First-principles data

crystal  symmetry  system  theory  result  measured
BiAsO₄  I4₁/amd, No. 141  on the lattice of BiTaO4  HSE06+BSE  lowest direct exciton binding energy 0.425 eV; lowest optically allowed excitonic transition energy 4.074 eV; onset energy of strong light absorption (abs. coeff. 10/μm) 3.881 eV; optical reflectivity at a wavelength of 589 nm 16.67 %; real refractive index (589 nm) 2.380  unstrained BiAsO4 (tetrarooseveltite, scheelite type, I41/a): refractive index = 2.2 (at 589 nm, mean index)
CsLi₂AsO₄  I4̄2m, No. 121  -  HSE06+BSE  lowest direct exciton binding energy 1.069 eV; lowest optically allowed excitonic transition energy 4.265 eV; refractive index at 589 nm including excitonic effects 1.833  -